Simulation summary

compound  space group  system  theory  result
Cr2Nb2C3Si  P3m1  +1% biaxial strain in the (0001) plane  PET-OMat-S (machine-learned potential)  ΔE vs. the undeformed cell 2.207 meV atom⁻¹; average in-plane normal stress (+ tensile, − compressive) 3.105 GPa
ZnSnO3  R3m  +2.4% biaxial strain in the (0001) plane, other dimensions held  r2SCAN+rVV10  ΔE vs. the undeformed cell 15.65 meV atom⁻¹; average in-plane normal stress (+ tensile, − compressive) 8.681 GPa
P2Se3 (diphosphorus triselenide)  -  isolated sheet  DFT-PBE  theoretical Eg 1.76 eV
orthorhombic CdSnZn2O4  Imm2, No. 44  -  DFT-PBEsol  hole eff. mass (directional harmonic avg.) 0.390 m_0